{"formula": "V6ZnAl5", "sg": "Immm", "xc": "r2SCAN", "remark": "metallic, and in good metals electrons carry most of the heat", "Pugh's ductility index (B/G)": 1.42, "P-wave velocity VP [km s⁻¹]": 6.86, "transverse elastic wave velocity vt [km s⁻¹]": 4.14, "average speed of sound [km s⁻¹]": 4.57, "characteristic Debye temperature Θ [K]": 558, "theoretical minimum κL [W/m·K]": 1.4}
{"formula": "pyrite-type MnSe2", "sg": "Pa-3", "xc": "r2SCAN", "Pugh's ductility index (B/G)": 1.74, "P-wave velocity VP [km s⁻¹]": 4.30, "transverse elastic wave velocity vt [km s⁻¹]": 2.46, "average speed of sound [km s⁻¹]": 2.73, "characteristic Debye temperature Θ [K]": 290, "theoretical minimum κL [W/m·K]": 0.65}
{"formula": "C10H8Br4Cu2S8", "sg": "P21/c", "xc": "r²SCAN+rVV10", "Pugh's ductility index (B/G)": 2.17, "P-wave velocity VP [km s⁻¹]": 3.05, "transverse elastic wave velocity vt [km s⁻¹]": 1.63, "average speed of sound [km s⁻¹]": 1.82, "characteristic Debye temperature Θ [K]": 217, "theoretical minimum κL [W/m·K]": 0.56}
{"formula": "Ta3Cr3C", "sg": "Fd-3m", "xc": "r2SCAN", "remark": "metallic, and in good metals electrons carry most of the heat", "Pugh's ductility index (B/G)": 1.78, "P-wave velocity VP [km s⁻¹]": 6.16, "transverse elastic wave velocity vt [km s⁻¹]": 3.49, "average speed of sound [km s⁻¹]": 3.88, "characteristic Debye temperature Θ [K]": 486, "theoretical minimum κL [W/m·K]": 1.3}
{"formula": "LaPd4Pt", "sg": "Cmmm", "xc": "r2SCAN", "remark": "metallic, and in good metals electrons carry most of the heat", "Pugh's ductility index (B/G)": 2.81, "P-wave velocity VP [km s⁻¹]": 4.41, "transverse elastic wave velocity vt [km s⁻¹]": 2.17, "average speed of sound [km s⁻¹]": 2.43, "characteristic Debye temperature Θ [K]": 274, "theoretical minimum κL [W/m·K]": 0.70}
{"formula": "AgAu4Zn5", "sg": "P4/mmm", "xc": "r2SCAN", "remark": "metallic, and in good metals electrons carry most of the heat", "Pugh's ductility index (B/G)": 5.78, "P-wave velocity VP [km s⁻¹]": 3.50, "transverse elastic wave velocity vt [km s⁻¹]": 1.31, "average speed of sound [km s⁻¹]": 1.49, "characteristic Debye temperature Θ [K]": 177, "theoretical minimum κL [W/m·K]": 0.55}
{"formula": "CrRh", "sg": "Pmma", "xc": "r2SCAN", "remark": "metallic, and in good metals electrons carry most of the heat", "Pugh's ductility index (B/G)": 1.91, "P-wave velocity VP [km s⁻¹]": 5.61, "transverse elastic wave velocity vt [km s⁻¹]": 3.11, "average speed of sound [km s⁻¹]": 3.47, "characteristic Debye temperature Θ [K]": 433, "theoretical minimum κL [W/m·K]": 1.2}
{"formula": "Sr2PdGa2", "sg": "C2/m", "xc": "r2SCAN", "remark": "metallic, and in good metals electrons carry most of the heat", "Pugh's ductility index (B/G)": 3.32, "P-wave velocity VP [km s⁻¹]": 3.37, "transverse elastic wave velocity vt [km s⁻¹]": 1.56, "average speed of sound [km s⁻¹]": 1.76, "characteristic Debye temperature Θ [K]": 176, "theoretical minimum κL [W/m·K]": 0.41}